First-principles data

Formula, Symmetry, Functional, Modulus of rigidity [GPa], Tensile modulus [GPa]
B2 MnNi, Pm-3m, r²SCAN, 70, 181
orthorhombic Ni6Pd5Ge6, "Amm2, orthorhombic", r²SCAN, 51, 139
trigonal SiCH2, "P3m1, trigonal", r²SCAN, 32, 77
tetragonal V5W3Re10Al2, "I4/mmm, tetragonal", r²SCAN, 147, 379